niobium oxide trifluoride (space group Cmcm)
functional: r2SCAN
magnetization M: 0.00 μB per atom

Li$_4$Rh$_2$ZnPb (space group I$\bar{4}$2d)
functional: r2SCAN
calculated energy band gap: 0.00 eV

Mn$_3$Fe$_3$Al$_2$C (space group R3m)
functional: r2SCAN
maximum local moment m$_{max}$: 2.62 μ_B
spontaneous magnetization: 1.65 T
magnitude of the spin polarization at the Fermi level: 50 %
E(lowest non-FM order) − E(FM): 60 meV per magnetic atom

Sr$_4$Ta$_2$O$_9$ (space group P321)
functional: HSE06
calculated energy band gap: 5.44 eV
experiment: Sr4Ta2O9 (cubic): band gap = 4.81 eV (powder)

Cr$_5$F$_{13}$ (space group C2/m)
functional: r²SCAN+U
density ρ: 3.65 g/cm3
energy relative to competing phases: 19 meV/atom

TmNiBeB (space group P2$_1$2$_1$2$_1$)
functional: PBE
V/N: 12.3 Å^3/atom

Sr$_2$MnCd$_2$As$_2$O$_2$ (space group I4/mmm)
functional: r2SCAN
maximum local moment m$_{max}$: 4.01 μ_B
spontaneous magnetization: 0.00 T
E(lowest non-FM order) − E(FM): -27 meV per magnetic atom

Ca2Pd6Ge (space group Fm-3m)
functional: r2SCAN
density ρ: 8.10 g/cm3
energy relative to competing phases: 19 meV/atom
cohesive energy of the solid: 4.31 eV atom⁻¹
DOS at the Fermi level: 0.32 per eV per atom